- cleavage of the Si–C bond in SiF$_{3}$-CH$_{3}$, a molecular model of low-k organosilicate glass, by the OH⁻ ion in water, no further explicit waters, etchant at 1 mol/L, associative path: r²SCAN-D4/SMD//B3LYP-D4 (remark: this method missed its lab check; with so few waters the separated reactants lie too high, so the etchant seems too reactive) effective activation Gibbs energy at 25 °C (maximum rise above the lowest preceding minimum, reactants included) 136.3 kJ/mol, log10(k$_{Eyring}$/s⁻¹) per bond at 25 °C with 1 mol/L etchant -11.1
- the aqueous cleavage of the Si-N bond of Si(NH2)F2-NH2 (a cluster model of silicon nitride) by acid hydrolysis with H3O⁺, 3 further explicit waters, etchant at 1 mol/L, a second alternative to the lowest path found, associative path: ωB97M-V/C-PCM//B3LYP-D4 (remark: this method missed its lab check; ωB97M-V's Si-N barriers are far below those from measured etch rates) effective activation Gibbs energy at 25 °C (maximum rise above the lowest preceding minimum, reactants included) 65.4 kJ/mol
- Ge-O bond breaking by HF(aq) in GeO$_{2}$ modeled as a Ge(OH)F$_{2}$-OGe(OH)$_{3}$ cluster, 3 further explicit waters, etchant at 1 mol/L, associative path: PBE0-D3(BJ)/SMD//B3LYP-D4 (remark: this method missed its lab check) activation free energy at 25 °C (largest rise from the reactants or any earlier minimum, on or off the pathway) 36.4 kJ/mol, log10(k$_{Eyring}$/s⁻¹) per bond at 25 °C with 1 mol/L etchant 6.4
- the aqueous cleavage of the Si-H bond of Si(SiH3)3-H (a cluster model of silicon) by water (helped by HF), 3 further explicit waters, etchant at 1 mol/L, associative path: ωB97M-V/C-PCM//B3LYP-D4 (remark: this method missed its lab check) effective activation Gibbs energy at 25 °C (maximum rise above the lowest preceding minimum, reactants included) 152.4 kJ/mol, log10(k$_{Eyring}$/s⁻¹) per bond at 25 °C with 1 mol/L etchant -13.9